Computed values

BaHfSb2 (space group R-3m)
functional: HSE
density of electronic states g(E) within roughly 0.2 eV on either side of the Fermi level: 0.144 states/eV per atom
polycrystalline shear modulus in the Voigt-Reuss-Hill approximation: 29.66 GPa
modulus of elasticity (Hill average): 75.04 GPa
elastic tensor component C11: 87.63 GPa
elastic tensor component C12: 26.56 GPa
elastic tensor component C13: 40.06 GPa

NbCd3 (space group Pm-3m)
functional: AM05
density of electronic states g(E) within roughly 0.2 eV on either side of the Fermi level: 0.425 states/eV per atom
mean Fermi velocity ⟨v_F⟩: 4.740 10⁵ m/s